{"formula": "Si substituting for Ni at the Σ3 (111)[1-10] symmetric tilt grain boundary in fluorite NiSi2", "case": "one antisite atom per 0.88 nm²", "xc": "r2SCAN meta-GGA", "remark": "not checked against measurements", "segregation energy from a substitutional site in bulk NiSi2 (negative if bound) (most stable site) [eV]": -0.99}